GGA-PBEsol predicts that a neutral selenium-on-indium antisite defect (Se(In)) in Ta2InSe2S2 (Cm) (35-atom cell, chemical potentials of the pure elements) has a defect formation energy of 0.67 eV.
LDA predicts that Cl substituting for B in Ta3B2 (P4/mbm) (1 in 12) (remark: doubtful: it includes the strain energy of another functional's geometry) has a substitution energy of 3.35 eV.